Calculations on CdSb (R-3m) with HSE06 with spin-orbit coupling yield an absolute energy offset of the nearest Weyl/Dirac point from the Fermi energy in HSE06 of 0.11 eV, a HSE06 separation of the Weyl nodes closest to the Fermi level of 0.00 Å⁻¹, a smallest band gap on a k-space sphere around the Weyl or Dirac node closest to the Fermi level (HSE06) of 0.124 eV and a log10 of the conduction electron concentration in cm⁻³ at 300 K (HSE06) of 19.9. Calculations on LaNbO3 (Pma2) with DFT (r2SCAN) yield a volumetric mass density of 6.56 g cm⁻³ and a cohesion energy of 7.01 eV/atom. With r²SCAN+rVV10, we obtain for Cs2Ag2PaTe4 (cesium silver protactinium telluride) (C222, no. 21) (remark: the magnetic order is undecided) a magnetic moment of 0.00 μB per atom. With PBEsol+DMFT at 600 K, paramagnetic, we obtain for MnZrO3 (R3c) (double counting: following, bands: pbesol, kelvin: 600) a paramagnetic bandgap E_g calculated with DMFT of 4.2 eV, a max. long-lived local moment m_z (DMFT, PM phase) of 4.83 μ_B and a largest equal-time local moment ⟨m_z²⟩^(1/2) from dynamical mean-field theory (DMFT) of 4.85 μ_B.